Computed values

| Compound | Theory | Remark | Interlayer binding energy [meV/Å²] | Separation between the two sheets [Å] | Interface dipole Δ [eV] |
|---|---|---|---|---|---|
| 2D heterostructure WTeS/PtTe$_{2}$ | r2SCAN+rVV10 | - | 16.3 | 3.52 | 0.137 |
| PtTeS on Mo0.75W0.25Te2 | r2SCAN+rVV10 | unreliable, as it has next to no gap | 18.1 | 3.42 | 0.614 |
| 2D heterostructure SnS/Bi$_{2}$Te$_{3}$ | r2SCAN+rVV10 | unreliable, as it has next to no gap | 18.0 | 3.39 | -0.110 |
| 2D heterostructure SnO/BiOI | r2SCAN+rVV10 | - | 10.0 | 3.98 | 0.0319 |